Calculations on rhombohedral Ba2Pt [No. 166] with r2SCAN+rVV10 yield a density of 5.85 g/cm³, an energy above competing phases of -19 meV/atom, a cohesive energy of 4.19 eV/atom and a states at Fermi level of 0.44 per eV per atom.
With DFT-r2SCAN, we obtain for Co3ZnGa4 [Pmmm] a density of 8.64 g/cm³, an energy above competing phases of 114 meV/atom, a cohesive energy of 3.44 eV/atom and a states at Fermi level of 0.21 per eV per atom.
Calculations on hexagonal TlTa2S4 [No. 187] with r2SCAN+rVV10 yield a density of 7.45 g/cm³, an energy above competing phases of -5 meV/atom, a cohesive energy of 5.63 eV/atom and a states at Fermi level of 0.30 per eV per atom.
With r2SCAN+rVV10, we obtain for trigonal Ca2Ga2Se5 [No. 164] a density of 4.39 g/cm³, an energy above competing phases of 81 meV/atom and a cohesive energy of 4.02 eV/atom.
Calculations on cubic K6HgCl8 [No. 225] with r2SCAN+rVV10 yield a density of 2.53 g/cm³, an energy above competing phases of 19 meV/atom and a cohesive energy of 3.11 eV/atom.
Calculations on orthorhombic LaPt2Al [No. 62] with DFT-r2SCAN yield a density of 11.11 g/cm³, an energy above competing phases of -19 meV/atom, a cohesive energy of 5.95 eV/atom and a states at Fermi level of 0.57 per eV per atom.
Calculations on tetragonal CsTbSe4 [No. 125] with DFT-r2SCAN yield a density of 5.63 g/cm³ and an energy above competing phases of -1 meV/atom.
Calculations on double perovskite NaLaMgWO6 [No. 12] with DFT-r2SCAN yield a density of 6.44 g/cm³, an energy above competing phases of -22 meV/atom and a cohesive energy of 6.08 eV/atom.
Calculations on orthorhombic ErTa2N4 [No. 62] with DFT-r2SCAN yield a density of 12.02 g/cm³, an energy above competing phases of 79 meV/atom and a states at Fermi level of 0.27 per eV per atom.
With DFT-r2SCAN, we obtain for monoclinic La2NiGa [No. 11] a density of 6.74 g/cm³, an energy above competing phases of 14 meV/atom, a cohesive energy of 4.31 eV/atom and a states at Fermi level of 0.85 per eV per atom.
With DFT-r2SCAN, we obtain for orthorhombic Ti3S [No. 63] a density of 4.83 g/cm³, an energy above competing phases of -12 meV/atom and a states at Fermi level of 0.64 per eV per atom.
With DFT-r2SCAN, we obtain for trigonal Sc3AgGa2 [No. 164] a density of 5.52 g/cm³, an energy above competing phases of 28 meV/atom, a cohesive energy of 3.98 eV/atom and a states at Fermi level of 0.61 per eV per atom.
Calculations on Sr4Ca11MgO16 [I4/mmm] with r2SCAN0 yield a density of 3.88 g/cm³ and an energy above competing phases of 81 meV/atom.
With DFT-r2SCAN, we obtain for tetragonal Zn3BeSe4 [No. 121] a density of 5.10 g/cm³, an energy above competing phases of 10 meV/atom and a cohesive energy of 3.15 eV/atom.
Calculations on Nb18VGa11 [C2] with DFT-PBEsol yield a density of 8.38 g/cm³, an energy above competing phases of 52 meV/atom and a states at Fermi level of 0.48 per eV per atom.
Calculations on cubic La3ScO6 [No. 206] with DFT-r2SCAN yield a density of 5.57 g/cm³, an energy above competing phases of 119 meV/atom and a cohesive energy of 6.93 eV/atom.
With DFT-r2SCAN, we obtain for tetragonal Ag3Cd [No. 139] a density of 10.10 g/cm³, an energy above competing phases of -3 meV/atom, a cohesive energy of 2.47 eV/atom and a states at Fermi level of 0.26 per eV per atom.
Calculations on monoclinic Fe3Pd4 [No. 12] with DFT-r2SCAN yield a density of 10.09 g/cm³, an energy above competing phases of 35 meV/atom, a cohesive energy of 4.45 eV/atom and a states at Fermi level of 0.53 per eV per atom.
Calculations on Ca3V2O8 [C2/c] with DFT-r2SCAN yield a density of 3.54 g/cm³, an energy above competing phases of -17 meV/atom and a cohesive energy of 6.04 eV/atom. In experiments on Ca3V2O8 (II, trigonal, R3c), the density is 3.172 g/cm³.
With DFT-HSE06, we obtain for rhombohedral Pr3BiO6 [No. 148] a density of 6.87 g/cm³ and an energy above competing phases of 59 meV/atom.
Calculations on rhombohedral Sc2GeTe4 [No. 166] with r2SCAN+rVV10 yield a density of 5.46 g/cm³, an energy above competing phases of 75 meV/atom and a cohesive energy of 4.17 eV/atom.
Calculations on hexagonal Mg2Ag6Ga [No. 189] with r2SCAN+rVV10 yield a density of 8.33 g/cm³, an energy above competing phases of 34 meV/atom, a cohesive energy of 2.93 eV/atom and a states at Fermi level of 0.23 per eV per atom.
With DFT-r2SCAN, we obtain for MgGeAs2 [I-42d] a density of 4.16 g/cm³, an energy above competing phases of 7 meV/atom and a cohesive energy of 3.19 eV/atom.
Calculations on NaCl-type lanthanum monoselenide with DFT-r2SCAN yield a density of 6.36 g/cm³, an energy above competing phases of -114 meV/atom, a cohesive energy of 5.49 eV/atom and a states at Fermi level of 0.64 per eV per atom. Experimentally, LaSe (Fm-3m) has a cohesive energy of 1062 kJ/mol, or 5.503 eV per atom (extrapolated to 0 K from high temperature, Knudsen effusion mass spectrometry).